Calculations on an O atom (bonded to 2 In and 1 Ga; 3.22 Å from the defect) at an O vacancy holding one H (charge +1; as H on metal; the missing O was bonded to 1 In and 2 Zn; nearest metals Zn at 1.9 Å, Zn at 2.0 Å, In at 2.1 Å, In at 3.3 Å and Ga at 3.4 Å) in amorphous In-Ga-Zn oxide (In:Ga:Zn = 3:1:2) with r²SCAN (remark: such values missed their lab check; a learned potential made the glass) yield a NQCC C_Q for ¹⁷O of 4.81 MHz and an asymmetry η<sub>Q</sub> of the quadrupole coupling tensor of 0.17.
With optB88-vdW//rev-vdW-DF2, we obtain for atomic O adsorbed on Si-terminated NbSi2(10-12) precovered with 13.7 Si per nm² (1.53 nm² cell) (remark: the same calculation in rev-vdW-DF2 missed its lab check on clean surfaces; the layer has a lower arrangement that the search missed) a ΔE<sub>f</sub> [H<sub>2</sub>O(g)/H<sub>2</sub>(g) reference] of -1.42 eV.
With PBEsol + non-self-consistent spin-orbit coupling on rescaled r2SCAN geometries, we obtain for a free-standing 2.12 nm thick (001) film of Os2Al3 in I4/mmm (15 atomic layers, both faces Al-terminated and cut 1.26 Å above the next Os layer) a DOS at E<sub>F</sub> of 0.301 states/(eV atom).
With RPBE on r2SCAN geometries, we obtain for the osmium interstitial (Os<sub>i</sub>) in tantalum mononitride (TaN) in P-62m (remark: not checked against measurements; may not be converged with the cell's size) a dissolution energy of Os, referenced to bulk Os of 8.22 eV.
With r2SCAN on HSE06 geometries, we obtain for the sulfur-manganese pair (SN–MnGa) in gallium(III) nitride (GaN) (charge 0, spin 5/2, about Cs symmetry, nucleus: Ga with 4 N at 1.91 to 1.96 Å, 3.02 Å from the atom with the most spin, mean of 2 alike) a ⁶⁹Ga quadrupole coupling constant of -8.12 MHz and a site spin magnetisation (Voronoi-cell integration) of 0.011 electrons.
With HSE, we obtain for an arsenic-on-oxygen substitution (AsO) in tetragonal BTO (at the 1b Wyckoff position with 2 Ti nearest neighbours, average distance 2.05 Å) (remark: the perfect host is probably unstable at 0 K; an unsure finite-size correction; the host's gap is unsure; not checked against measurements) a (+7/+5) transition level above the valence band of 1.31 eV and a (+7/+5) transition level below the conduction band of 2.04 eV.
Calculations on B substituting for Si at the tetragonal WSi<sub>2</sub>(110)/Ta-terminated WC-type TaN(0001) coincidence interface (on the highest-compression Si site, 1 solute per 0.71 nm², 4:9 surface-cell ratio, 0.2° in-plane rotation, TaN under 3.1% and 2.3% strain) with r²SCAN (remark: not checked against measurements; an idealized interface, with no sites tried inside the TaN) yield an impurity segregation energy with respect to a substitutional lattice site in bulk WSi<sub>2</sub> (negative if bound) of -0.17 eV.
Calculations on Hf on Al's site next to La on Al's site in alpha-Al2O3 in R-3c (charge +2, spin 1/2, about C1 symmetry, nucleus: O with 3 Al at 1.87 to 1.94 Å, 1 O at 2.08 Å and 1 La at 2.21 Å, 2.08 Å from the atom with the most spin) with PBEsol on HSE06 geometries yield a ¹⁷O isotropic hyperfine coupling constant of -50.5 MHz, an anisotropic ¹⁷O hyperfine coupling constant b (A∥ = a + 2b) of -52.7 MHz, an oxygen-17 quadrupole coupling constant (QCC) of -4.01 MHz and a site spin magnetisation (Voronoi-cell integration) of 0.316 electrons.
With DD-r2SCAN, we obtain for S on O's site next to a vacancy of Zn in wurtzite ZnO in P63mc (in its lowest form at each charge) (remark: not checked against measurements) a lowest eigenvalue of the elastic dipole tensor in charge state 0 (positive for lattice expansion) of -3.0 eV, a P<sub>2</sub> (q = 0), elastic dipole tensor eigenvalue with P<sub>1</sub> ≤ P<sub>2</sub> ≤ P<sub>3</sub> (positive for expansion) of 6.0 eV and a highest principal component of the elastic dipole tensor, P<sub>max</sub> (charge state 0, positive for expansion of the host) of 8.2 eV.
Calculations on the reaction 1/2 I2(g) → I(surface) on initially bare Ru(10-10), after adsorbing 13.1 I per nm² (0.92 nm² cell) with r2SCAN+rVV10 (remark: this method missed its lab check; a rebuilt layer, which a real surface needn't reach; its electronic state is in doubt; r2SCAN+rVV10's magnetism here may be an artefact) yield a coverage-averaged reaction energy, 0 → this coverage of -1.36 eV and an average reaction energy from 8.7 per nm² to this coverage of 0.13 eV.
With RPBE//rev-vdW-DF2, we obtain for the surface reaction NH* + O* → OH* + N* on the Al-terminated NiAl(100) surface (remark: not checked against measurements) a reaction energy with each species adsorbed separately of 0.26 eV.
With r²SCAN, we obtain for the sulfur-sulfur pair (SN–SN) in aluminum nitride (AlN) (minimum-energy configuration at every charge state) (remark: its two charges lie on unlike sites or axes; not checked against measurements) a (0/−1) acceptor level above the valence band of 4.82 eV, a rate of change with pressure of E<sub>T</sub> − E<sub>V</sub> for the (0/-1) level of 21 meV/GPa and a linear pressure coefficient of E<sub>CBM</sub> − ε(0/-1) of 21 meV/GPa.
Calculations on the reaction Si<sub>3</sub>H<sub>8</sub>* → SiH<sub>3</sub>SiH<sub>2</sub>* + SiH<sub>3</sub>* on Ni/Si-terminated NiSi(111) precovered with 8.6 CO per nm² (1.16 nm² of surface per periodic cell) with RPBE//rev-vdW-DF2 (remark: the barrier may be too high, as the path starts above the reactants' lowest state; the surface itself rearranges; the layer rearranges into a higher form than its reference, and a lower one may exist) yield a TS energy vs. gas-phase reactant of 4.64 eV and a transition-state destabilisation relative to the clean surface, both energies referenced to the gas (positive = less stable) of 3.49 eV.
Calculations on the elementary step SiHOC(CH<sub>3</sub>)(CHC(CH<sub>3</sub>)(O))* → SiOC(CH<sub>3</sub>)(CHC(CH<sub>3</sub>)(O))* + H* over the Ir(100) slab with harmonic transition-state theory on optB88-vdW//rev-vdW-DF2 (remark: the same calculation in rev-vdW-DF2 missed its lab check on barriers; the barrier may be far too high, as the top wasn't joined to the reactant; no saddle, as the path falls straight to the products) yield a log10 of the forward rate constant in s⁻¹ at 200 °C of 7.3, a log10 of the forward rate constant in s⁻¹ at 300 °C of 8.4, a log10 of the forward rate constant in s⁻¹ at 400 °C of 9.2 and a log10 k<sub>b</sub> (s⁻¹ per site, unit coverages) at 300 °C of 5.1.
With r2SCAN on HSE06 geometries, we obtain for Tc on Si's site in 4H-SiC in P63mc (4H polytype, charge 0, spin 1/2, on the quasi-cubic site of Si, about C1 symmetry, nucleus: Tc with 4 C at 1.97 to 2.04 Å, part of the defect and with the most spin) a site spin magnetisation (Voronoi-cell integration) of 0.797 electrons.
With r2SCAN+rVV10, we obtain for t-phase Hf<sub>0.25</sub>Zr<sub>0.75</sub>O<sub>2</sub> (P42/nmc) with 6.25% Y (cation-site basis) and 1.56% compensating O vacancies (O-site basis) (zero pressure, one Zr<sub>23</sub>Hf<sub>7</sub>Y<sub>2</sub>O<sub>63</sub> SQS) a volumetric mass density of 7.010 g cm⁻³ and an effective frequency of the polar phonons of 210 cm⁻¹.
With r2SCAN+rVV10, we obtain for a free-standing (101) film of 6 cation layers cut from anatase (I41/amd) TiO2 (2×1 cell, bare, doped with 2 Al for Ti and 1 O vacancy per 39 Å² cell, dopants in the outermost cation layer) (remark: not checked against measurements) a solution energy (taking up corundum and giving off rutile TiO2) of 0.763 eV per Al and a change in E<sub>vac</sub>(dopant side) − E<sub>vac</sub>(far side) due to doping of -0.50 eV.
With HSE, we obtain for near-interfacial O_i defect in an a-HfO<sub>2</sub>/a-SiO<sub>2</sub> stack (depth of 3.4 Å in amorphous HfO<sub>2</sub> from interface 2, 2 O neighbor(s) in charge state +2, 4 Hf neighbor(s) in charge state -2, E<sub>F</sub> = E<sub>VBM</sub> of a-HfO<sub>2</sub>, referenced to molecular O<sub>2</sub>) (remark: one site in one model; not converged with the cell's size; its depth differs with its charge; not checked against measurements) a ΔH<sub>f</sub> (q = +2) of -0.51 eV.
With harmonic transition-state theory on r2SCAN+rVV10//rev-vdW-DF2, we obtain for the reaction MoCp(CO)2(NO)* → Mo(CO)2(NO)* + (Cp)* on Mo(110) precovered with 11.4 O per nm² (1.75 nm² of surface per periodic cell) (remark: the same calculation in rev-vdW-DF2 missed its lab check on clean surfaces' barriers; the layer has a lower arrangement that the search missed; the layer rearranges into a higher form than its reference, and a lower one may exist; may be too fast, as any rise to the separated fragments isn't counted) a log10 of the reactive uptake coefficient at 300 °C, excluding site blocking by the layer of -7.4.
With optB88-vdW on rev-vdW-DF2 geometries, we obtain for an ordered monolayer of the amine C18H39N (R-NH2 → RNH2*, R = octadecyl) on unpassivated (110) face of rutile-structured GeO<sub>2</sub> (2.8 molecules/nm², 1 per cell) (remark: not checked against measurements; sensitive to the slab's thickness) a monolayer formation energy per molecule from the uncoated substrate and the vapor (negative values favorable) of -3.90 eV.
With r²SCAN, we obtain for P_B at the B core of the 90° Shockley partial dislocation in boron arsenide (BAs) in F-43m (Burgers vector 1/6⟨112⟩, line along ⟨110⟩, glide plane (111), core structure: glide set, with the double-period reconstruction, one defect per 13.5 Å of line) (remark: not checked against measurements) a (+2/+1) transition level above the bulk valence band maximum for the defect in bulk material of 0.65 eV and a (+1/0) transition level above the bulk valence band maximum for the defect in bulk material of 1.06 eV.
With ωB97M-V//r2SCAN+rVV10, we obtain for the reaction Zn* + 2 F* + 2 Sn(acac)2(g) → Zn vacancy + Zn(acac)2(g) + 2 SnF(acac)(g) at a top Zn atom (originally bonded to 5 F) on ZnF<sub>2</sub>(101) slab (simulation cell with a 1.32 nm² cross-section parallel to the surface) (remark: r2SCAN+rVV10 missed its lab check on which materials etch) an overall reaction energy per atom removed of 2.15 eV.
With RPBE, we obtain for N<sub>2</sub>H<sub>4</sub> on an otherwise clean Pd(111) surface (adsorbed without dissociation, 0.95/nm²) a min. d(N–Pd), adsorbate N to surface Pd of 2.17 Å.
With HSE, we obtain for W on Hf's site next to interstitial H in monoclinic HfO2 in P21/c (charge +1, spin 1, about C1 symmetry, nucleus: Hf with 7 O at 2.04 to 2.25 Å, 3.36 Å from the atom with the most spin, the lower in isotropic coupling's size of 2 such) (remark: hardly checked against measurements for such a metal; the isotropic part lacks core polarization) an isotropic component of the ¹⁷⁷Hf hyperfine tensor of 6.64 MHz and an axial part (A∥ − A<sub>iso</sub>)/2 of the ¹⁷⁷Hf hyperfine tensor of 0.27 MHz.